crystal & functional & remark & thermodynamic threshold (T = 0 K) [eV] \\
\hline
the gas-phase dissociative electron attachment e⁻ + GaMe2(NH2) → GaMe2⁻ + NH2 & CCSD(T)//ωB97X-D3(BJ) & not checked against measurements & 3.01 \\
ZnCl(OH₂)⁺ + Cl + 2e⁻ channel in electron ionization of gaseous ZnCl₂(OH₂) & PBE0-D3(BJ)//ωB97X-D3(BJ) & not checked against measurements & 11.27 \\